Simulation summary

compound & symmetry & method & result \\
\hline
Sc2TaRu3 & Cmmm & r²SCAN & volume 16 Å³/atom \\
LaMgN3 & P-1 & r²SCAN & unscreened plasma energy of free electrons 2.56 eV; least unscreened plasma energy over polarisations 0.65 eV; lowest plasmon 1.87 eV; width of clear window above plasmon 0.25 eV; sunlight absorbed by an opaque piece 62 %; daylight through a 10 nm film 77 % \\
GaRb$_{3}$Se$_{3}$ & C2/m, No. 12 & r²SCAN+rVV10 & volume 35 Å³/atom \\
AgAu$_{3}$La$_{2}$ & Imm2, No. 44 & r²SCAN & states at Fermi level with spin-orbit coupling 0.49 per eV per atom \\